- cubic magnesium oxide (MgO) in Fm-3m, boron on the oxygen site (B<sub>O</sub>): DD-RSH-CAM most positive stable charge 5 e, lower limit of the stable charge states -3 e
- O solute at the Σ9(221)[1-10] STGB in fcc Cu, 1 solute atom per 0.77 nm²: r2SCAN (remark: only its sign was checked against measurements) effect of solute on work of separation, per solute atom, Rice-Wang (positive = cohesion-enhancing, negative = embrittling), ground-state solute site on either fracture surface -1.23 eV, ΔW<sub>sep</sub> (solute at its lowest-energy fracture-surface site) -0.26 J m⁻²